According to DFT (PBEsol), RbWN2F (P4/mmm) has a calculated band gap of 0.00 eV.

At the B3LYP level, AlScN2 (#187) (+3% shear deformation between [1-100] and [0001]) shows a calculated band gap of 3.51 eV.

According to r²SCAN+D3(BJ), InGaPAs (P3m1) has a calculated band gap of 0.29 eV.

At the PBEsol+U level, ZnMgSeTe (#25) ((001)-plane biaxial strain: +1%) shows a calculated band gap of 1.31 eV.

At the RPBE level, CoMnSrAs2 (#119) ((001)-plane biaxial strain: -1.6%) (remark: doubtful) shows a calculated band gap of 0.00 eV.

At the DFT (PBEsol) level, Na3Cl2Br (P-6m2) (+3% biaxial strain in the (0001) plane, other dimensions held) shows a calculated band gap of 3.81 eV.

At the r²SCAN+D3(BJ)-ATM level, NbZrCN (#123) (P4/mmm atomic arrangement with 67% mixed pairs) shows a calculated band gap of 0.00 eV.

According to hybrid DFT (HSE06), rubidium cadmium fluoride (#221) (at the lattice parameters of RbZnF3) has a calculated band gap of 5.43 eV.

At the PBE+D3(BJ) level, VTaSe5 (#6) shows a calculated band gap of 0.00 eV.

According to HSE06@PBE, GaAlN2 (Cm) has a calculated band gap of 4.04 eV.

As measured, CrB (orthorhombic, Bf type, Cmcm) has a band gap of 0 eV (metallic, no gap). According to DFT (PBE), CrB (Pnma) has a calculated band gap of 0.00 eV.

At the vdW-DF level, Sc2Ge2Te5 (#164) shows a calculated band gap of 0.69 eV.

At the PBE+D3 level, Ge3Si3N8 (C2) (-1.5% biaxial strain in the (001) plane) shows a calculated band gap of 3.13 eV.

According to GLLB-SC, Al3InN4 (#156) (P = 10 GPa) has a calculated band gap of 2.77 eV.

According to LAK, Ir3LaGeSi (#191) ((0001)-plane biaxial strain: -4.5%) has a calculated band gap of 0.00 eV.

According to HSEsol, La2Lu2N3F3 (Pm) (+2% biaxial strain in the (001) plane, other dimensions held) has a calculated band gap of 2.15 eV.